First-principles data

Crystal & Case & Method & Remark & Electron barrier (interface that the polarization points away from) [eV] & Electron barrier (interface that the polarization points toward) [eV] & Hole barrier (interface that the polarization points away from) [eV] & Hole barrier (interface that the polarization points toward) [eV] \\
\hline
a shorted capacitor of wurtzite Al0.86B0.14N (0001) between WSi2(110) electrodes & 8 cation planes thick, ordered alloy with zigzag chains of the rarer cation, tetragonal WSi2 strained to fit the film, single domain & r2SCAN+rVV10 & the same calculation in HSE06 missed its lab check; an interface reacted & 3.06 & 2.55 & 2.01 & 2.52 \\